DFT results

* In7N2P2Sb3 (R3m), neutral In vacancy (site 5 of 7), 42-atom cell: AM05 DOS within ~0.4 eV of EF 0.248 states/eV per atom
* cubic LaPtCu₄ (#216), neutral platinum vacancy, calculated in a cell of 24 atoms: r2SCAN DOS within ~0.4 eV of EF 0.467 states/eV per atom